an isolated pair of neutral He and Xe atoms, lowest electronic state found, head-on collision, by centre-of-mass energy; scalar-relativistic LDA (remark: the same calculation in r2SCAN missed its lab check on noble gases' repulsion below 80 eV); classical turning point at 1 eV: 2.085 angstrom; classical turning point at 3 eV: 1.768 angstrom; classical turning point at 10 eV: 1.381 angstrom; classical turning point at 30 eV: 1.021 angstrom; classical turning point at 100 eV: 0.714 angstrom; classical turning point at 300 eV: 0.4834 angstrom
hydrogen–rubidium neutral-atom pair in isolation, energies in the center-of-mass system, collision at zero impact parameter, lowest state found; scalar-relativistic PBE0 (remark: not checked against measurements); classical turning point at 1 eV: 1.515 angstrom; classical turning point at 3 eV: 1.346 angstrom; classical turning point at 10 eV: 1.050 angstrom; classical turning point at 30 eV: 0.762 angstrom; classical turning point at 100 eV: 0.507 angstrom; classical turning point at 300 eV: 0.3133 angstrom